chromium indium tantalum oxide Cr₂InTaO₆ (R3, no. 146) | PET-OMat-S (machine-learned potential) (remark: without LO-TO splitting) | highest optical phonon frequency at Γ 709 cm⁻¹
intermetallic TaCo (Pm3̄m, no. 221), biaxially strained by -2% in the (001) plane | LDA (remark: not the ground state; doubtful) | strain energy -4.684 meV/atom | mean in-plane stress σ∥ (positive = tensile) 2.874 GPa